DFT results

formula; symmetry; method; lifetime of electrons at 2 eV by G0W0 [fs]; inelastic mean free path of electrons at 2 eV by G0W0 [nm]; inelastic mean free path of electrons at 5 eV by G0W0 [nm]; lifetime of holes at 2 eV by G0W0 [fs]; inelastic mean free path of holes at 2 eV by G0W0 [nm]
orthorhombic Au1 I1 Te2; #51; G0W0 from r2SCAN; 7.9; 1.92; 2.2; 5.5; 2.1
orthorhombic Al10 Fe2 La1; #63; G0W0 from r2SCAN; 9.9; 3.2; 0.8; 5.1; 0.89